Calculations on Co5Ni in Cmmm (-0.8% strain applied along the [100] axis) with EAM (force field) yield a volume of 11.1 Å³/atom.
With DFT (LDA), we obtain for NbVNi4 in Pmmn an E_f of -0.27 eV/atom.
With PET-MAD-S 1.6 (machine-learned potential), we obtain for Mg4Li3Ge in R-3m (remark: without LO-TO splitting) a highest Γ-point phonon frequency of 368 cm⁻¹.
With DFT-r2SCAN, we obtain for HfTi7O16 in P1 (+1% strain applied along the [001] axis) a d_max from Ti to its first coordination shell of 2.110 Å and an average transverse strain of -0.374 %.
Calculations on NaLa2Se3 in P-3m1 with DFT-HSE06 yield a near-Fermi-level density of states (DOS, window half-width ≈ 0.2 eV) of 0.241 states/eV per atom.
Calculations on KSrGeO3F in P-6m2 with vdW-DF yield an effective mass of electrons of 0.57 m0.
With DFT (LDA), we obtain for Fe3NiSi4 in R3 (pressure: 7.5 GPa) a magnetic moment per atom of 0.19 μB per atom.
Calculations on C13H10N4S5 in C2 (at 2 GPa) with HSE06+D3(BJ) yield a theoretical lowest direct bandgap of 0.979 eV.